r2SCAN+rVV10 predicts that a 2-atom cluster of manganese on an α-cristobalite SiO2(101) slab terminated with 4.9 single silanols nm⁻² (most stable isomer lying flat on the surface) has a shortest Mn-Mn distance within the cluster of 2.62 Å, a shortest distance to a surface O atom of 2.26 Å, a net Bader charge on the cluster of 0.27 e, a net Hirshfeld spin moment on the cluster of 9.9 μB and an adhesion energy against the free cluster frozen in this shape (positive if bound) of 0.82 eV.
r²SCAN predicts that orthorhombic Sn5Sr3 (space group Cmcm) (r2SCAN-relaxed structure, b < a < c) has a ballistic conductance per area (across the (111) plane) of 0.234 ×10¹⁵ S/m².
HSE06 ΔSCF gives a C atom (bonded to 4 Si at 1.75 to 1.93 Å; 1.7 Å from the defect's centre; 2.3 Å into the 4H-SiC from the interface) at a Si dangling bond (backed by three C) (charge +1; 1.1 Å into the 4H-SiC from the interface) in a stack of SiO2/4H-SiC(11-20) interface (remark: atoms' shifts narrowly missed their lab check; one small model of the interface) a core-level C 1s binding-energy shift (relative to the same atom without the defect) of 1.17 eV.
RPBE + dilute-defect thermodynamics with r2SCAN vibrations predicts that the Y_{i} defect in cubic Al2Y (space group Fd-3m) (in an interstitial hole (non-split), lowest formation energy among the sites found) (remark: not checked against measurements) has a log10 of the equilibrium concentration per lattice site at 400 °C (stoichiometric crystal) of -40.6, a log10 of the equilibrium concentration per lattice site at 400 °C (0.2 at.% excess Al) of -46.0 and a log10 of the equilibrium concentration per lattice site at 400 °C (0.2 at.% excess Y) of -35.0.
r2SCAN+rVV10 predicts that P42/nmc HfO2 containing 12.5 cation% Gd, 6.25 cation% Ge and compensating vacancies on 3.12% of O sites (stress-free, Hf26Gd4Ge2O62 SQS supercell, one configuration) (remark: the tetragonal cell is distorted, and is tetragonal only on average) has a mean Bader charge of Gd of 2.22 e, a mean Bader charge of Hf of 2.73 e, a mean Bader charge of Ge of 2.50 e and a mean Bader charge of O of -1.37 e.
r2SCAN+rVV10 gives wurtzite AlN doped with 8.33% Lu on the cation sites ((0001)-oriented film at -2% biaxial strain, single Al44Lu4N48 special quasirandom structure) a density of 4.208 g/cm³, an effective polar phonon frequency (perpendicular to c) of 680 cm-1 and an effective polar phonon frequency (along c) of 613 cm-1.
LAK + Boltzmann transport with a constant mean free path gives C15 Al2Ca (space group Fd-3m) (r2SCAN structure) (remark: not checked against measurements) a transverse orbital magnetoresistance Δρ/ρ (averaged over three axes, with field times mean free path at 100 T nm) of 1.6 %, a transverse orbital magnetoresistance Δρ/ρ (averaged over three axes, with field times mean free path at 1000 T nm) of 45 %, a longitudinal orbital magnetoresistance Δρ/ρ (averaged over three axes, with field times mean free path at 100 T nm) of 0.70 % and a longitudinal orbital magnetoresistance Δρ/ρ (averaged over three axes, with field times mean free path at 1000 T nm) of 13 %.
LAK predicts that cubic Al2IrLi (space group Fm-3m) (remark: not checked against measurements) has a Fermi surface area summed over both spins of 36.1 Å⁻², a mean Fermi velocity of 9.12 ×10⁵ m/s and a density of states at the Fermi level of 0.369 states/(eV atom).
rev-vdW-DF2//r2SCAN+rVV10 gives HCl adsorbed on a bare InP(110) slab (molecular adsorption, coverage 0.68 nm⁻²) (remark: the same calculation in r2SCAN+rVV10 missed its lab check; at best metastable, as a reacted form is lower in r2SCAN+rVV10) an adsorption energy (negative if bound) of -0.29 eV.
GGA-PBEsol predicts that an adsorbed tantalum cluster of 2 atoms on clean GaAs(110) (putative ground state, reactive adsorption included) (remark: the same calculation in r2SCAN+rVV10 missed its lab check; may include a change of the surface itself; it reacts with the surface, and a lower structure may well be missing) has a binding energy per atom against isolated adatoms (positive if bound) of 1.11 eV, an energy per atom relative to the bulk metal of 1.81 eV and a binding energy per atom against free atoms (positive if bound) of 7.12 eV.
r2SCAN+rVV10//rev-vdW-DF2 predicts that Ir(acac)3 adsorbed on Ir(111) precovered with 3.7 NH per nm² (1.61 nm² cell, acac: acetylacetonate) (remark: the same calculation in rev-vdW-DF2 missed its lab check on clean surfaces; the search may have missed a lower arrangement of the layer; it binds differently on the clean surface) has a change in adsorption energy from the clean surface (positive if weaker) of 1.59 eV.
r²SCAN predicts that a Ga atom (bonded to 4 O; 3.01 Å from the defect) at an O vacancy holding two H (charge 0; as two H on metals; the missing O was bonded to 4 In; nearest metals In at 1.9 Å, In at 2.2 Å, In at 2.4 Å, In at 2.4 Å and Ga at 3.4 Å) in amorphous In-Ga-Zn oxide (In:Ga:Zn = 3:1:2) (remark: not checked against measurements; a learned potential made the glass; with the core hole its sign may differ) has an initial-state Ga 1s binding-energy shift (relative to its element's mean in the defect-free film) of -0.07 eV and an initial-state Ga 1s binding-energy shift (relative to the same atom without the defect) of 0.00 eV.
PBE0-D3(BJ)/SMD//B3LYP-D4 predicts that the Si-N cleavage reaction in silicon nitride wet etching by aqueous H2PO4⁻ (model cluster Si(NH2)3-NHSiH3) (3 added explicit waters, c(etchant) = 1 mol/L, along the associative path) (remark: this method missed its lab check; probably overstates the barrier, as another protonated group would leave first; ωB97M-V's Si-N barriers are far below those from measured etch rates) has a Gibbs energy barrier at 25 °C (largest rise from the reactants or any minimum reached first, even off the path) of 48.0 kJ/mol and a log10 of the Eyring rate per bond in s⁻¹ (25 °C, 1 mol/L of etchant) of 4.4.
r²SCAN gives a free-standing (100) slab, 0.45 nm thick, of cubic NiSi2 (space group Fm-3m) (3-atomic-layer slab with two Si-terminated surfaces) a density of states at the Fermi level of 0.428 states/(eV atom).
PBE0-D3(BJ)//ωB97X-D3(BJ) gives gaseous Ni(OH)(acac) (name: (acetylacetonato)(hydroxo)nickel) (remark: not checked against measurements) a vertical ionization energy of 8.82 eV, an adiabatic electron affinity of 1.05 eV and an anion vertical detachment energy of 1.43 eV.
r2SCAN-D4/SMD//B3LYP-D4 predicts that the aqueous cleavage of the Ga-N bond of Ga(OH)2(H2O)-NHGa(OH)2(H2O) (a cluster model of GaN) by NH2OH (by its O) (3 additional explicit waters, etchant concentration 1 mol/L, via initial coordination of the entering group to the metal) (remark: this method missed its lab check; the metal has fewer neighbors than in many solids, so may react far more easily than its film; the metal may hold too few waters; ωB97M-V's barriers on metals are below measured ones; forms with a further bridge, which can be much lower, were left out) has a Gibbs energy barrier at 25 °C (largest rise from the reactants or any minimum reached first) of 57.7 kJ/mol and a log10 of the Eyring rate per bond in s⁻¹ (25 °C, 1 mol/L of etchant) of 2.7.
rev-vdW-DF2//r2SCAN+rVV10 predicts that the reaction Ru(tmm)(CO)3 → Ru(tmm)(CO)2* + CO* (Ru(tmm)(CO)3 = tricarbonyl(trimethylenemethane)ruthenium) at a full inhibitor layer of hexanethiol (bound by HexSH → C6H13S* + ½ H2; 5.6 per nm²) on clean (100)-oriented TiN surface (in-plane cell area 1.78 nm²) (remark: not checked against measurements; from a constrained structure, not a true saddle; other bonds change too) has a transition-state energy (relative to the separated reactants) of 7.11 eV and a shift of the transition-state energy by the inhibitor (inhibited less uninhibited surface, each at its best site) of 7.41 eV.
transition-state theory on optB88-vdW//r2SCAN+rVV10 predicts that the reaction O-H* + Ru(EtCp)2 → O-Ru(EtCp)* + EtCpH (Ru(EtCp)2 = bis(ethylcyclopentadienyl)ruthenium) on a-MoO3 surface (4.1 OH nm⁻²) representing the native oxide of molybdenum (surface cell area 1.46 nm², p = 10 Pa) (remark: r2SCAN+rVV10 missed its lab check on sticking probabilities; one patch of a glass that a learned potential made) has a log10 of the reverse rate constant in s⁻¹ (250 °C) of 7.7 and a log10 of the reaction probability per collision (250 °C) of -2.9.
HSE predicts that an H at an O vacancy site in amorphous In Zn oxide with In and Zn in the atomic ratio 1:1 (site mean, EF set to the CBM, μ values = ½E(O2) and ½E(H2)) (remark: a learned potential made the glass; not checked against measurements) has a formation energy (charge +1) of 2.56 eV.
ωB97X-D3(BJ) gives the gas-phase insertion MoOCl4 + SiH2 → MoO(SiH2Cl)Cl3 (remark: a species has a lower, rearranged form) a Mo-Cl distance (broken bond, in the product) of 3.56 Å, a Mo-Cl Mayer bond order (broken bond, in the product) of 0.06, a Mo-Si distance (new bond in the product) of 2.55 Å, a Mo-Si Mayer bond order (new bond in the product) of 0.83, a Si-Cl distance (new bond in the product) of 2.05 Å and a Si-Cl Mayer bond order (new bond in the product) of 1.15.
GGA-PBEsol gives the band of the scissor of NH2 bonded to Si (2 modes per cell) at the reacting site after the step N-H* + HfCl4 → N-HfCl3* + HCl on Si(100)-(2×1), with one NH2 and one H on each dimer, and every NH2 on the same side of the row (1.2 nm² cell) (remark: not checked against measurements; the product may have lower forms; rough, from few k-points) an infrared intensity (per cell, summed over both in-plane directions) of 6.5 km/mol.
r2SCAN + T-matrix and Boltzmann transport predicts that I on C's site in C (space group Fd-3m) (charge +1, no free-carrier scattering) (remark: this method missed its lab check on dopants that give free carriers) has a lattice thermal conductivity at 300 K (1e17 defects/cm³) of 2300 W/(m K), a lattice thermal conductivity at 300 K (1e18 defects/cm³) of 2070 W/(m K), a lattice thermal conductivity at 300 K (1e19 defects/cm³) of 1230 W/(m K) and a lattice thermal conductivity at 300 K (1e20 defects/cm³) of 347 W/(m K).
ωB97X-D3(BJ) predicts that gaseous In(MeCp)Me⁺ (singlet, cation of: methyl(methylcyclopentadienyl)indium) has a shortest In-C distance (center to ligand) of 2.091 Å, a longest In-C distance (center to ligand) of 2.365 Å and a C-In-MeCp angle of 178 degrees.
HSE06 on r2SCAN geometries gives an H atom (neighbours In at 1.80 Å (which has 4 O); nearest O at 2.86 and 2.87 Å) at an O vacancy holding one H (charge +1; as H on metal; the missing O was bonded to 1 In and 2 Ga; nearest metals In at 2.0 Å, Ga at 2.7 Å, Ga at 2.9 Å, Zn at 3.2 Å and Zn at 3.3 Å) in low-density non-crystalline InGaZnO4 (mass density 4.75 g/cm³) (remark: such values missed their lab check, which had only other elements; a learned potential made the glass; includes a lasting rearrangement of the glass) a quadrupole coupling C_Q of ²H of 0.050 MHz and a field-gradient asymmetry η of 0.04.